When a Ge vacancy near the interface of SiO2 on Si0.5Ge0.5(001) strained to Si (2.1 Å into the Si0.5Ge0.5 from interface 1, at a site bonded to 2 Ge + 2 Si, Fermi level at the VBM of Si0.5Ge0.5, against Ge) is calculated with HSE06 (remark: one site in one model; the defect moves or rebonds away from this site; includes a wider rearrangement of the stack; its rebonding leaves an atom further out short of a bond; not checked against measurements), the formation energy (q = 0) is 1.75 eV.
When an O vacancy near the SiO2/Si(001) interface (model 3) (4.2 Å into the amorphous SiO2 from interface 1, at a site bonded to 2 Si, Fermi level at the VBM of Si, against O2 molecules) is calculated with HISS (remark: one site in one model; not checked against measurements), the formation energy (q = +2) is 8.84 eV, the formation energy (q = +1) is 8.38 eV and the formation energy (q = 0) is 5.80 eV.
We ran RPBE//rev-vdW-DF2 on adsorbed AlHF on Pt(111) (remark: the same calculation in rev-vdW-DF2 missed its lab check; some starts fell apart, so it may be short-lived) and found that its formation energy referenced to solid aluminum and HF gas is -2.19 eV.
We ran HSE06 on interstitial O near the interface of orthorhombic Hf0.5Zr0.5O2(100) on amorphous SiO2 (0.4 Å into the orthorhombic Hf0.5Zr0.5O2 from interface 2, bonded to 1 Hf + 1 Si + 1 Zr at charge +2, bonded to 1 Hf + 1 Si + 1 Zr at charge -2, Fermi level at the VBM of orthorhombic Hf0.5Zr0.5O2, against O2 molecules) (remark: one site in one model; the defect moves or rebonds away from this site; not checked against measurements) and found that its formation energy (q = +1) is -0.93 eV, its formation energy (q = 0) is 0.55 eV, its formation energy (q = -1) is 3.92 eV and its formation energy (q = -2) is 5.39 eV.
We ran rev-vdW-DF2 on CH3CH(CH3)N adsorbed on Al-terminated Ni2Al3(10-11) (remark: this method missed its lab check) and found that its ΔEf (vs. CH4(g), NH3(g), H2(g)) is 0.61 eV.
We ran HISS on interstitial Cl in a non-crystalline In-Ga-Zn mixed oxide (In:Ga:Zn = 4:1:1 by moles of metal) (at a site where it rests at charge -1 as a chloride ion, with Cl bonded to In at 2.60 Å, In at 2.77 Å, In at 2.85 Å, In at 2.87 Å, Fermi level at the conduction band minimum, against ½Cl2) (remark: a learned potential made the glass; not checked against measurements; one site in one model) and found that its defect formation energy, q = -1 is -0.68 eV.
When vacant O site near the junction of Al2O3 with the (001) surface of Ge (0.6 Å into the amorphous Al2O3 from interface 2, the lower (001) face of Ge against Al2O3, at a site bonded to 1 Al + 2 Ge, Fermi level at the VBM of Ge, against O2 molecules) is calculated with r2SCAN (remark: one site in one model; not checked against measurements), the formation energy (q = 0) is 3.72 eV and the formation energy (q = -1) is 4.93 eV.
When interstitial Cl in a non-crystalline In-Ga-Zn mixed oxide (In:Ga:Zn = 5:1:6 by moles of metal) (mean over sites, Fermi level at the conduction band minimum, against ½Cl2) is calculated with HISS (remark: a learned potential made the glass; not checked against measurements), the defect formation energy, q = -1 is -1.11 eV.
When CH2 on the Ru(0001) surface at a 2,3-dimethyl-1,3-butadiene precoverage of 1.3 molecules nm⁻² (1.59 nm² cell, dmbd: 2,3-dimethylbutadiene) is calculated with r2SCAN+rVV10//rev-vdW-DF2 (remark: the same calculation in rev-vdW-DF2 missed its lab check on clean surfaces), the formation energy w.r.t. CH4(g) + H2(g) is 0.45 eV.
When a SiH2CH3 surface species on the silicon termination of C54-TiSi2(111) with N(CH3)2 preadsorbed at an areal density of 3.7 nm⁻² (1.36 nm² cell) is calculated with r2SCAN+rVV10//rev-vdW-DF2 (remark: the same calculation in rev-vdW-DF2 missed its lab check on clean surfaces), the ΔEf (vs. CH4(g), SiH4(g), H2(g)) is 0.22 eV and the adsorption energy difference from the bare surface (positive if weaker) is 0.52 eV.
We ran rev-vdW-DF2 on CH2OH* on Rh(111) at an EtCp precoverage of 1.9 nm⁻² (1.57 nm² cell) (remark: this method missed its lab check on clean surfaces) and found that its ΔEf (vs. CH4(g), H2O(g), H2(g)) is 1.02 eV.
When chlorine incorporated in place of oxygen in an amorphous Ga-Zn-O network (Ga-to-Zn ratio of 1 to 5) (at an O site originally bonded to Ga at 1.80 Å, Ga at 1.82 Å, Zn at 1.96 Å, Fermi level at the conduction band minimum, against ½Cl2 and ½O2) is calculated with HISS (remark: a learned potential made the glass; not checked against measurements; one site in one model; includes a lasting rearrangement of the glass), the defect formation energy, q = +1 is 2.44 eV.
We ran RPBE//rev-vdW-DF2 on Al(CH3)2 on Al-terminated theta-phase CuAl2(001) with a preadsorbed iodine density of 6.8 × 10¹⁴ atoms/cm² (1.46 nm² cell) (remark: the same calculation in rev-vdW-DF2 missed its lab check on clean surfaces) and found that its formation energy E_f with respect to solid aluminum and gaseous CH4 and H2 is 1.01 eV.
We ran HSE06 on interstitial H near the interface of orthorhombic HfO2(100) on amorphous Al2O3 (1.5 Å into the orthorhombic HfO2 from interface 1, bonded to 1 Hf + 1 O at charge +1, bonded to 2 Hf at charge -1, Fermi level at the VBM of orthorhombic HfO2, against H2 molecules) (remark: one site in one model; the H stays a proton, with its electrons on the stack's own atoms; not checked against measurements) and found that its formation energy (q = 0) is 2.50 eV.
When adsorbed CH3CH(CH3)NH on Ni–Si-terminated NiSi(010) (lattice constants ordered b < a < c) is calculated with optB88-vdW//rev-vdW-DF2 (remark: the same calculation in rev-vdW-DF2 missed its lab check), the ΔEf (vs. CH4(g), NH3(g), H2(g)) is 0.62 eV.
When atomic H adsorbed on Si-terminated NbSi2(10-12) precovered with 9.1 Cl per nm² (1.53 nm² cell) is calculated with rev-vdW-DF2 (remark: this method missed its lab check on clean surfaces; the surface itself rearranges; the layer rearranges into a lower form than its reference; the layer has a lower arrangement that the search missed; the search may have missed a lower arrangement of the layer; may include a further rebuilding of the surface), the E_f [reference species: H2(g)] is -0.21 eV and the adsorption energy difference from the bare surface (positive if weaker) is 0.24 eV.
When an In vacancy near the interface of pseudomorphic In0.5Ga0.5As on InP(001) (0.8 Å into the InP from interface 1, at a site bonded to 2 As + 2 P, Fermi level at the VBM of In0.5Ga0.5As, against tetragonal In) is calculated with HISS (remark: one site in one model; the defect moves or rebonds away from this site; not converged with the cell's size; a hybrid's energy for a metal is a doubtful reference; not checked against measurements), the formation energy (q = +1) is 3.41 eV.
When NH2 on I-precovered Mo(110) (6.2 I/nm²) (1.12 nm² cell) is calculated with r2SCAN+rVV10//rev-vdW-DF2 (remark: the same calculation in rev-vdW-DF2 missed its lab check on clean surfaces), the formation energy w.r.t. NH3(g) + H2(g) is -0.86 eV and the adsorption energy difference from the bare surface (positive if weaker) is 0.44 eV.
We ran r2SCAN on interstitial H near the interface of Al2O3 on cation-terminated In0.5Ga0.5As(001) (5.1 Å into the amorphous Al2O3 from interface 1, the upper cation-terminated (001) face of In0.5Ga0.5As against Al2O3, bonded to 1 O at charge +1, bonded to 2 Al at charge -1, Fermi level at the VBM of In0.5Ga0.5As, against H2 molecules) (remark: one site in one model; not checked against measurements) and found that its formation energy (q = -1) is 2.35 eV.
We ran HSE06 on a single As vacancy near where HfO2 meets the In-terminated (001) face of InAs (8.1 Å into the InAs from interface 1, the upper cation-terminated (001) face of InAs against HfO2, at a site bonded to 4 In, Fermi level at the VBM of InAs, against grey As) (remark: one site in one model; not checked against measurements) and found that its formation energy (q = +3) is 2.01 eV, its formation energy (q = +2) is 2.37 eV, its formation energy (q = +1) is 2.15 eV, its formation energy (q = 0) is 2.92 eV, its formation energy (q = -1) is 3.49 eV and its formation energy (q = -2) is 4.67 eV.
When interstitial oxygen near the interface between amorphous Al2O3 and the underlying amorphous InGaZnO4 (0.9 Å into the amorphous Al2O3 from interface 2, bonded to 2 O at charge +2, bonded to 3 Al at charge -2, Fermi level at the VBM of amorphous InGaZnO4, against O2 molecules) is calculated with r2SCAN (remark: one site in one model; its depth differs with its charge; not checked against measurements), the formation energy (q = +1) is 0.49 eV.
We ran optB88-vdW//rev-vdW-DF2 on the cyclo-CH(SiI)CHCHCHCH adsorption structure on Ti5Si3(0001) with Si/Ti surface termination (remark: the same calculation in rev-vdW-DF2 missed its lab check; the program warned about an electronic state; some starts fell apart, so it may be short-lived) and found that its E_f (vs. HI(g), SiH4(g), CH4(g), H2(g)) is 2.84 eV.
When SiH3SiH2 adsorbed on silicon-terminated IrSi(011) (lattice axes b < a < c) with a precoverage of 8.9 Cl per nm² (1.57 nm² cell) is calculated with rev-vdW-DF2 (remark: this method missed its lab check on clean surfaces), the formation energy w.r.t. SiH4(g) + H2(g) is -1.22 eV.
When Cl on O's site in amorphous In-Zn oxide (In:Zn = 5:1) (at an O site originally bonded to In at 2.04 Å, In at 2.07 Å, In at 2.11 Å, Fermi level at the conduction band minimum, against ½Cl2 and ½O2) is calculated with HSE06 (remark: a learned potential made the glass; not checked against measurements; one site in one model; it settled at another place or with other bonds), the defect formation energy, q = +1 is 0.25 eV.